* magnesium pyroborate [P-1], at 300 K: DFT (r2SCAN) lattice thermal conductivity (κ_l) along [100] 12 W m⁻¹ K⁻¹, κ_L,b 11 W m⁻¹ K⁻¹, κ_L,c 10 W m⁻¹ K⁻¹
* Ba3P4 [Fdd2], at 300 K: r2SCAN+rVV10 κ_L 1.5 W m⁻¹ K⁻¹, κ_L (isotopically pure) 1.5 W m⁻¹ K⁻¹, κ_L at 100 nm grain size 0.99 W m⁻¹ K⁻¹, lattice thermal diffusivity 1.2 mm²/s, ρc_v 1.30 MJ/(m³ K), heat-capacity-weighted anharmonic phonon linewidth as a percentage of frequency 2.8
* MgFeF4 [Cmmm], at 300 K: r2SCAN+U lattice thermal conductivity (κ_l) along [100] 7.6 W m⁻¹ K⁻¹, κ_L,b 8.7 W m⁻¹ K⁻¹, κ_L,c 11 W m⁻¹ K⁻¹
* Ge3AsP2 [C2/m], at 300 K: r2SCAN+rVV10 lattice thermal conductivity (κ_l) along [100] 6.9 W m⁻¹ K⁻¹, κ_L,b 39 W m⁻¹ K⁻¹, κ_L,c 9.7 W m⁻¹ K⁻¹
* BiMnSe2I [C2/m], at 300 K: r2SCAN+rVV10 κ_L 0.99 W m⁻¹ K⁻¹, κ_L (isotopically pure) 0.99 W m⁻¹ K⁻¹, κ_L at 100 nm grain size 0.81 W m⁻¹ K⁻¹, lattice thermal diffusivity 0.67 mm²/s, ρc_v 1.47 MJ/(m³ K), heat-capacity-weighted anharmonic phonon linewidth as a percentage of frequency 4.0
* V2O3F [Imma], at 600 K: r2SCAN+U lattice thermal conductivity (κ_l) along [100] 11 W m⁻¹ K⁻¹, κ_L,b 7.6 W m⁻¹ K⁻¹, κ_L,c 4.0 W m⁻¹ K⁻¹
* Cu(O2)F [C222_1], at 300 K: r2SCAN+rVV10 lattice thermal conductivity (κ_l) along [100] 17 W m⁻¹ K⁻¹, κ_L,b 2.9 W m⁻¹ K⁻¹, κ_L,c 8.4 W m⁻¹ K⁻¹
* BeSiP2 [I-42d], at 300 K: DFT (r2SCAN) κ_L 130 W m⁻¹ K⁻¹, κ_L (isotopically pure) 130 W m⁻¹ K⁻¹, κ_L at 100 nm grain size 31 W m⁻¹ K⁻¹, lattice thermal diffusivity 68 mm²/s, ρc_v 1.86 MJ/(m³ K), heat-capacity-weighted anharmonic phonon linewidth as a percentage of frequency 0.24
* La2CoHfO6 [P21/c], at 600 K: r2SCAN+U lattice thermal conductivity (κ_l) along [100] 2.3 W m⁻¹ K⁻¹, κ_L,b 1.9 W m⁻¹ K⁻¹, κ_L,c 2.2 W m⁻¹ K⁻¹
* BaFe2(P2O7)F2 [Pmmn], at 300 K: r2SCAN+U κ_L 2.0 W m⁻¹ K⁻¹, κ_L (isotopically pure) 2.0 W m⁻¹ K⁻¹, κ_L at 100 nm grain size 1.6 W m⁻¹ K⁻¹, lattice thermal diffusivity 0.88 mm²/s, ρc_v 2.22 MJ/(m³ K), heat-capacity-weighted anharmonic phonon linewidth as a percentage of frequency 5.0
* tetragonal lead titanate [P4mm], at 600 K: DFT (r2SCAN) lattice thermal conductivity (κ_l) along [100] 3.4 W m⁻¹ K⁻¹, κ_L,b 3.4 W m⁻¹ K⁻¹, κ_L,c 2.0 W m⁻¹ K⁻¹
* Sr10MgRu4O20 [I4/m], at 300 K: DFT (r2SCAN) lattice thermal conductivity (κ_l) along [100] 3.9 W m⁻¹ K⁻¹, κ_L,b 3.9 W m⁻¹ K⁻¹, κ_L,c 3.4 W m⁻¹ K⁻¹
* MgSn(BO3)2 [R-3], at 600 K: DFT (r2SCAN) κ_L 7.4 W m⁻¹ K⁻¹, κ_L (isotopically pure) 7.7 W m⁻¹ K⁻¹, κ_L at 100 nm grain size 5.5 W m⁻¹ K⁻¹, lattice thermal diffusivity 2.0 mm²/s, ρc_v 3.63 MJ/(m³ K), heat-capacity-weighted anharmonic phonon linewidth as a percentage of frequency 1.8
* melilite-type Ba2MgGe2O7, at 300 K: DFT (r2SCAN) κ_L 2.6 W m⁻¹ K⁻¹, κ_L (isotopically pure) 2.7 W m⁻¹ K⁻¹, κ_L at 100 nm grain size 1.8 W m⁻¹ K⁻¹, lattice thermal diffusivity 1.3 mm²/s, ρc_v 1.96 MJ/(m³ K), heat-capacity-weighted anharmonic phonon linewidth as a percentage of frequency 2.7
* Ca8P5Cl [I-4], at 600 K: DFT (r2SCAN) lattice thermal conductivity (κ_l) along [100] 1.1 W m⁻¹ K⁻¹, κ_L,b 1.1 W m⁻¹ K⁻¹, κ_L,c 1.3 W m⁻¹ K⁻¹
* Rb2PbThSe4 [P2/m], at 300 K: r2SCAN+rVV10 lattice thermal conductivity (κ_l) along [100] 1.5 W m⁻¹ K⁻¹, κ_L,b 1.6 W m⁻¹ K⁻¹, κ_L,c 1.1 W m⁻¹ K⁻¹